1. Ca3CuN2O (P4/mmm), +2% uniaxial strain along [001]: r2SCAN meta-GGA DOS near EF (about ±0.2 eV) 0.542 states/eV per atom, energy relative to the unstrained structure 3.803 meV per atom, uniaxial stress (+ tensile, − compressive) 3.977 GPa
2. MgCd₃Ga₅ intermetallic (Fmm2, orthorhombic): r2SCAN meta-GGA cell volume per atom 19.5 Å³ per atom